Simulation summary

Task: estimate the SCAN result for Y6TaNbO14 (C2/m) (remark: doubtful: it includes the strain energy of another functional's geometry).
Answer: energy of mixing from Y3TaO7 and Y3NbO7 in the Cmcm structure 0.045 meV/atom